First-principles data

At the r²SCAN+rVV10 level, Cu(001) bonded to NaTaO3(010) shows a spacing of 2.17 Å.
According to r²SCAN+rVV10 with HSE06 band edges, P63mc CdS(10-10) on R-3 CrI3(0001) has a valence offset (film less substrate) of -0.39 eV and a conduction offset (film less substrate) of 0.32 eV.